Calculated properties

When the splitting of the SiF-Si bond by HF₂⁻ beneath the dimer of a water-solvated nine-atom Si(100) cage with dangling bonds saturated by hydrogen (3 additional explicit water molecules, 1 M etchant, associative mechanism) is calculated with r²SCAN-D4/SMD//B3LYP-D4 (remark: this method missed its lab check; in ωB97M-V/SMD it lies below a neighboring minimum, so is no barrier from that side), the fourth transition-state free energy with respect to infinitely separated reactants (2 hydrogen transfers, 25 °C) is 37.4 kJ/mol.
We ran transition-state theory on rev-vdW-DF2//r²SCAN+rVV10 on the reaction [C2H5O]* + Hf(NEtMe)4 → NEtMe* + [C2H5O]Hf(NEtMe)3 (Hf(NEtMe)4 = tetrakis(ethylmethylamido)hafnium) at a full inhibitor layer of ethanol (bound by EtOH → C2H5O* + ½ H2; 5.7 per nm²), less one molecule per cell, on clean (0001) surface of ruthenium (surface cell area 1.57 nm², p = 10 Pa) (remark: not checked against measurements; an unconfirmed saddle; the separated products may be too high; the top may be a constrained point on the way into the layer; with estimated vibrations) and found that its log10 of the net rate per site in s⁻¹ at 150 °C, for this reaction in the absence of competing ones is -19.8, its log10 of the net rate per site in s⁻¹ at 250 °C, for this reaction in the absence of competing ones is -17.4 and its log10 of the net rate per site in s⁻¹ at 350 °C, for this reaction in the absence of competing ones is -15.7.
When an O atom (bonded to 2 In and 1 Zn; 2.81 Å from the defect) at an O vacancy (charge +2; the missing O was bonded to 2 In and 1 Zn; nearest metals In at 2.2 Å, Zn at 2.4 Å, In at 2.4 Å, In at 3.1 Å and Zn at 3.2 Å) in amorphous mixed oxide of indium, gallium and zinc in the atomic proportions 2:1:1 is calculated with r2SCAN meta-GGA (remark: not checked against measurements; a learned potential made the glass; without the cell's charged background, about 0.2 eV higher per unit of positive charge; with the core hole its sign may differ), the O 1s binding energy shift in the initial-state approximation, relative to the O mean in the pristine film is -0.19 eV and the ΔE_B(O 1s, initial state) with respect to the same site in the defect-free cell is 0.01 eV.
When the gas-phase abstraction reaction of H atoms with GaF₃ to give GaF₂ and HF is calculated with CCSD(T)//ωB97X-D3(BJ), the enthalpy of reaction at 298 K is -45.4 kJ/mol.
When the reaction CHNH2* → NH2* + CH* on W(110) is calculated with RPBE//rev-vdW-DF2 (remark: not checked against measurements), the surface reaction energy ΔE, each adsorbate in its own cell is -1.55 eV.
When the Cd–Pt pair (neutral atoms, isolated) (Φ = V/V_C, with V_C the bare-nucleus Coulomb repulsion, lowest electronic state found) is calculated with scalar-relativistic r²SCAN (remark: not checked against measurements), the interatomic screening function at 0.4 Å separation is 0.0613, the interatomic screening function at 0.45 Å separation is 0.0479, the interatomic screening function at 0.5 Å separation is 0.0381, the interatomic screening function at 0.6 Å separation is 0.0252, the interatomic screening function at 0.7 Å separation is 0.0169 and the interatomic screening function at 0.8 Å separation is 0.0113.
We ran ωB97M-V//ωB97X-D3(BJ) on the gas-phase dissociation GeMe3(acac)⁺ (in loosely held pieces) → GeMe2(acac) + CH3⁺ (acac: acetylacetonato) (remark: not checked against measurements) and found that its D(0 K) is 4.76 eV.
When an O atom (bonded to 2 In and 1 Ga; to 3 In without the defect; 3.06 Å from the defect) at an O vacancy holding one H (charge -1; as H on metal; the missing O was bonded to 2 In, 1 Ga and 1 Zn; nearest metals Ga at 1.8 Å, Zn at 1.9 Å, In at 2.3 Å, In at 3.5 Å and In at 3.6 Å) in amorphous InGaZnO4 (cooled at 270 K/ps) is calculated with HSE06 on r²SCAN geometries (remark: such values missed their lab check; a learned potential made the glass; metals trap two of the electrons, and in HSE06 such forms are almost never as stable as charge +1; includes a lasting rearrangement of the glass), the NQCC C_Q for ¹⁷O is 3.78 MHz.
We ran scalar-relativistic ωB97M-V on an isolated pair of neutral Ne and Hf atoms (lowest electronic state found, spin-unrestricted) (remark: unlike r2SCAN's) and found that its difference between the numbers of majority- and minority-spin electrons at 1.5 Å is 2 and its difference between the numbers of majority- and minority-spin electrons at 1.6 Å is 2.
We ran r²SCAN+rVV10 on a single Ru adatom on Ta(110) with Bi in a quarter of its top layer (remark: this method missed its lab check on metal adatoms; a lower site may have been missed; the adatom is metastable, as it's lower once it enters or rearranges the surface; probably depends on the cell's size; the added element's arrangement is assumed) and found that its adsorption energy relative to the free atom (negative = bound) is -6.306 eV.
We ran PW6B95-D3(BJ)//ωB97X-D3(BJ) on the reactant complex (RC) for MoCl₅ + CH₃CH(CH₃)OH → Mo(CH₃CH(CH₃)O)Cl₄ + HCl (protolysis, gas phase) (doublet state) (remark: not checked against measurements) and found that its ΔH_298 with respect to the isolated reactants is -75.1 kJ/mol.
When wurtzite AlN with 41.7% Sc on the cation sublattice ((0001) film, biaxial strain ε = -2%, one quasi-random cation arrangement in an Al₂₈Sc₂₀N₄₈ cell) is calculated with r2SCAN meta-GGA (remark: the same calculation in r2SCAN+rVV10 missed its lab check), the ε_∞,⊥ is 5.10 and the out-of-plane optical dielectric constant (parallel to c) is 5.31.
We ran HSE06 hybrid DFT on an O vacancy (charge +1; the missing O was bonded to 3 In and 1 Ga; nearest metals In at 2.0 Å, In at 2.2 Å, In at 2.3 Å, Ga at 2.9 Å and Zn at 3.2 Å) in amorphous mixed oxide of indium, gallium and zinc in the atomic proportions 3:1:2 (remark: not checked against measurements; a learned potential made the glass) and found that its energy with respect to the mean of the two adjacent charge states (positive means this state is never stable) is 0.70 eV.
We ran rev-vdW-DF2 on r²SCAN+rVV10 geometries on one Ir atom on free-standing pristine monolayer 1H-MoS2, at 6% biaxial tension (remark: not checked against measurements) and found that its trans-sheet penetration energy barrier measured from the deepest adsorption or binding site is 1.41 eV.
When C₂H₅ on Ni(111) (periodic surface cell of 0.85 square nanometres) is calculated with optB88-vdW//rev-vdW-DF2 (remark: not checked against measurements; a forced packing, past saturation), the ΔE_f per adsorbate at 9.4 nm^-2 vs. CH₄(g) and H₂(g), mean is 1.95 eV and the ΔE_f per adsorbate at 10.6 nm^-2 vs. CH₄(g) and H₂(g), mean is 2.28 eV.
We ran ωB97M(2)//PBE0-D3(BJ) on the gas-phase reaction Ti(NMe2)4(py) → Ti(NMe2)4 + pyridine (py: pyridine) (remark: not checked against measurements) and found that its bond strength as the dissociation enthalpy at T = 298 K is 32.8 kJ/mol.
We ran r2SCAN meta-GGA on Ga on Co's site next to a vacancy of Co in fluorite-type CoSi2 [Fm-3m] (in the lowest form on its migration path) (remark: not checked against measurements) and found that its lowest principal elastic dipole moment (positive sign: defect expands the lattice) is 5.3 eV, its intermediate eigenvalue of the elastic dipole tensor (positive for lattice expansion) is 7.8 eV and its highest principal component of the elastic dipole tensor, P_max (positive for expansion of the host) is 7.8 eV.
When the reaction Sc(Me-amd)Cp2(g) + 3 AlH3(N(CH3)3)(g) → Al3Sc(s) + 12/5 CpH(g) + 3 N(CH3)3(g) + 2 HCN(g) + 29/5 H2(g) (Me-amd: N,N'-dimethylacetamidinate) is calculated with ωB97M-V with measured sublimation enthalpies and rev-vdW-DF2's formation energy of the solid (remark: this method missed its lab check), the 298 K reaction enthalpy is 6.26 eV.
When Si-for-Cu substitution at the Σ5 (310)[001] STGB of θ-CuAl₂ (A = 0.91 nm² per solute) is calculated with RPBE (remark: not checked against measurements), the solute-induced change in the work of separation per solute atom in the Rice-Wang model, lowest-energy site on either fracture surface (negative = embrittling) is -0.75 eV.
We ran GGA-PBEsol on polar orthorhombic HfO₂ (space group 29) with cation-site Ca at 6.25% and compensating O vacancies on 3.12% of the O sublattice ((001) film, biaxial strain ε = -2%, one quasi-random cation arrangement in a Hf₃₀Ca₂O₆₂ cell) (remark: not checked against measurements) and found that its average low-frequency dielectric constant at constant strain is 20.7, its static dielectric constant normal to the film at fixed strain is 22.4, its one third of the trace of the optical dielectric tensor is 5.02, its static dielectric constant along the long a axis at fixed strain is 18.5, its b-axis static k value at fixed strain is 21.1 and its static relative permittivity ε_r along the polar c-axis at constant strain is 22.4.
We ran ωB97M-V//ωB97X-D3(BJ) on the process e⁻ + SiH(NSi₂H₆) → SiH + NSi₂H₆⁻ (dissociative attachment, gas phase) (remark: not checked against measurements) and found that its thermodynamic energy threshold E_thr at 0 K is 1.71 eV.
When a C atom (bonded to N and 2 C; 3.8 Å above the adsorbate-free surface's top heavy atom) of intact adsorbed benzotriazole on bare NiAl(110) surface (surface coverage 1.08 nm⁻²) is calculated with RPBE ΔSCF on r²SCAN+rVV10 geometries (remark: its lab check passed, but had no case like this), the C 1s binding energy (referenced to the Fermi level, calibrated to one measured line) is 286.27 eV.
When a Zn atom (bonded to 4 O; 3.87 Å from the defect) at interstitial H (charge +1; as a hydroxyl; nearest metals In at 2.5 Å, Ga at 2.7 Å, In at 2.7 Å, In at 2.9 Å and Ga at 2.9 Å) in amorphous mixed oxide of indium, gallium and zinc in the atomic proportions 2:1:2 is calculated with r2SCAN meta-GGA (remark: not checked against measurements; a learned potential made the glass; without the cell's charged background, about 0.2 eV higher per unit of positive charge; with the core hole its sign may differ), the Zn 1s binding energy shift in the initial-state approximation, relative to the Zn mean in the pristine film is 0.04 eV and the ΔE_B(Zn 1s, initial state) with respect to the same site in the defect-free cell is 0.18 eV.
We ran B2GP-PLYP-D3(BJ)//ωB97X-D3(BJ) on gaseous RhF (name: rhodium monofluoride) (remark: not checked against measurements; a ground state's spin is unsure; not a one-electron transition, so may not be a spectrum's first strong band) and found that its vertical electron detachment energy of the anion is 1.36 eV.
We ran r²SCAN on r²SCAN+rVV10 geometries on a C atom (in CH3AlCl; bonded to 3 H and Al) of reacted AlMe2Cl (split into CH3AlCl (on O) and CH3 (on Si)) on F/a-SiO₂ at 4.1 F atoms nm⁻² (surface coverage 0.69 nm⁻²) (remark: one small patch, and a learned potential made the glass; the surface is metastable, as it has a lower form; other products may be lower) and found that its ground-state partial charge on C from Bader analysis is -0.72 e, its q_Bader(C) with the core hole (hole charge included) is -1.39 e and its extra electrons in the adsorbate's Bader volumes with the core hole relative to the ground state (overestimate of charge transfer) is 0.10.
We ran r2SCAN meta-GGA on an O atom (bonded to 3 In and 1 Zn; 2.88 Å from the defect) at an O vacancy holding two H (charge 0; as two H on metals; the missing O was bonded to 1 In and 2 Ga; nearest metals Ga at 1.8 Å, In at 2.1 Å, Ga at 2.5 Å, Zn at 3.3 Å and Ga at 3.4 Å) in amorphous mixed oxide of indium, gallium and zinc in the atomic proportions 2:3:1 (remark: not checked against measurements; a learned potential made the glass; with the core hole its sign may differ) and found that its O 1s binding energy shift in the initial-state approximation, relative to the O mean in the pristine film is 0.44 eV and its ΔE_B(O 1s, initial state) with respect to the same site in the defect-free cell is -0.12 eV.
When the cell's unreacted O-H bonds (6, held in place) around the step O-H* + HfCl4 → O-HfCl3* + HCl on hydroxylated MgO(111), with 13.1 bridging OH per nm² (0.9 nm² cell) is calculated with PBEsol Born charges (remark: not checked against measurements; the product may have lower forms; rough, from few k-points), the sum of the infrared intensities of their stretching vibrations after the step, for light polarized along the surface normal is 38 km/mol.
We ran HSE06 on r²SCAN geometries on an O atom (bonded to 1 Ga and 2 Zn at 1.80 to 1.93 Å) (the lower in coupling of 2 such) in amorphous Ga-Zn oxide (Ga:Zn = 1:1) (defect-free, quenched sample 1) (remark: such values missed their lab check; a learned potential made the glass) and found that its NQCC C_Q for ¹⁷O is 4.85 MHz.
We ran HSE06 on r²SCAN geometries on an In atom (bonded to 6 O and 1 H; to 6 O without the defect; 2.05 Å from the defect) at interstitial H (charge -1; as H on metal; nearest metals In at 1.7 Å, In at 2.1 Å, In at 3.1 Å, Ga at 3.2 Å and Ga at 3.4 Å) in amorphous In-Ga-Zn oxide (In:Ga:Zn = 4:1:1) (remark: such values missed their lab check, which had only other elements; a learned potential made the glass; usually not the lowest form at this charge) and found that its ¹¹⁵In quadrupolar coupling constant C_Q is -206 MHz.
When gaseous RuCl2Br2⁺ (doublet, cation of: dibromodichlororuthenium) is calculated with PBE0-D3(BJ)//ωB97X-D3(BJ), the E_el(quartet) − E_el(doublet) is 0.19 eV.
When an O atom (bonded to 2 In and 2 Zn; 3.18 Å from the defect) at interstitial H (charge -1; as a hydroxyl; nearest metals Zn at 2.4 Å, Zn at 2.4 Å, Zn at 2.6 Å, Zn at 2.7 Å and In at 2.7 Å) in amorphous mixed oxide of indium, gallium and zinc in the atomic proportions 1:3:6 is calculated with LAK on r²SCAN geometries (remark: such values missed their lab check; a learned potential made the glass; it may ionize in a larger cell; metals trap two of the electrons, and in HSE06 such forms are almost never as stable as charge +1), the NQCC C_Q for ¹⁷O is 1.16 MHz.
When the InCl₂(H₂O)-PH₂ cluster model of InP at the first transition state of indium–phosphorus bond scission by OH⁻ in water (3 further explicit waters, etchant at 1 mol/L, hydrolysis; at this point: 3 H transfers) is calculated with B3LYP-D4/C-PCM, the In–P(leaving group) distance is 2.550 Å and the magnitude of the imaginary vibrational frequency is 1174 1/cm.